First-principles data

1. CuBe2GaTe4 (copper beryllium gallium telluride) (No. 121): r²SCAN+rVV10 ΔE_f -0.37 eV atom⁻¹
2. BaAg2O4 (barium silver oxide) (No. 88): r²SCAN+U ΔE_f -1.16 eV atom⁻¹
3. MnGaO3F (No. 74): r²SCAN+U+rVV10 ΔE_f -2.13 eV atom⁻¹
4. CdBe4Te5 (cadmium beryllium telluride) (No. 119): r²SCAN+rVV10 ΔE_f -0.44 eV atom⁻¹
5. Ag2InGaS4 (silver indium gallium sulfide) (No. 82): DFT-HSE06 ΔE_f -0.60 eV atom⁻¹
6. YSc2Pd3 (P4/mmm): DFT-r2SCAN ΔE_f -0.90 eV atom⁻¹
7. Gd3Sc2Ga3O12 (Ia-3d): DFT-r2SCAN ΔE_f -3.22 eV atom⁻¹
8. cubic HgF2: r²SCAN+rVV10 ΔE_f -1.65 eV atom⁻¹; vs experiment: formation enthalpy -100 kcal/mol (298 K)
9. Ag2CdSiTe3Se (No. 1): r²SCAN+rVV10 ΔE_f -0.24 eV atom⁻¹
10. Sr3Mg7Ga4 intermetallic (No. 71): DFT-r2SCAN ΔE_f -0.28 eV atom⁻¹
11. MgCrF6 (R-3): r²SCAN+U ΔE_f -3.11 eV atom⁻¹
12. Mg2RuH6 (magnesium ruthenium hydride) (No. 225): DFT-r2SCAN ΔE_f -0.40 eV atom⁻¹
13. K2NaGaAs2 (potassium sodium gallium arsenide) (No. 72): DFT-r2SCAN ΔE_f -0.65 eV atom⁻¹
14. LiInMo2O8 (C2/c): DFT-r2SCAN ΔE_f -2.13 eV atom⁻¹
15. Cu2ZnSiTe4 (No. 121): HSE06+D3 ΔE_f -0.23 eV atom⁻¹
16. Ba2Cu3Sn5 intermetallic (No. 72): DFT-r2SCAN ΔE_f -0.39 eV atom⁻¹
17. Ag3ZnIn (P-1): DFT-r2SCAN ΔE_f -0.02 eV atom⁻¹
18. V4MoMn intermetallic (No. 123): DFT-r2SCAN ΔE_f -0.10 eV atom⁻¹
19. Sc3Pd4Ge4 (Immm): r²SCAN+rVV10 ΔE_f -0.88 eV atom⁻¹
20. MgScAlO4 (R3m): DFT-r2SCAN ΔE_f -3.38 eV atom⁻¹
21. TaRhSn (F-43m): r²SCAN+rVV10 ΔE_f -0.53 eV atom⁻¹
22. Ag2HgSnTeS3 (No. 8): DFT-r2SCAN ΔE_f -0.26 eV atom⁻¹
23. BaSbO2Br (Cmcm): r²SCAN+rVV10 ΔE_f -2.26 eV atom⁻¹
24. V6MnGa intermetallic (No. 123): DFT-r2SCAN ΔE_f -0.11 eV atom⁻¹
25. Zr5GeSb3 (No. 193): DFT-PBEsol ΔE_f -0.90 eV atom⁻¹
26. NbO(AsO4) (No. 9): DFT-r2SCAN ΔE_f -2.11 eV atom⁻¹
27. PbHg2O4 (C2/m): DFT-HSE06 ΔE_f -0.45 eV atom⁻¹
28. HoPtGe2 (Immm): DFT-r2SCAN ΔE_f -0.93 eV atom⁻¹
29. ScRh2Sn2 intermetallic (No. 59): DFT-r2SCAN ΔE_f -0.77 eV atom⁻¹
30. LiNiSnO4 (lithium nickel tin oxide) (No. 74): r²SCAN+U ΔE_f -1.67 eV atom⁻¹
31. Cu2SiS3 (Cmc21): DFT-HSE06 ΔE_f -0.58 eV atom⁻¹
32. Ti5ON4 (No. 87): DFT-r2SCAN ΔE_f -2.10 eV atom⁻¹